Simulation summary

A surface Cu atom (bonded to 9 Cu, and to C of the adsorbate; level with the adsorbate-free surface's top heavy atom; one of 2 alike) beside intact adsorbed 3-hexyne on clean Cu(111) (adsorbed at an areal density of 0.67/nm²) was studied in r2SCAN on r2SCAN+rVV10 geometries, where its ground-state Bader charge of Cu equals 0.14 e and its Bader charge on Cu in the core-hole state, including the charge of the hole equals 0.62 e.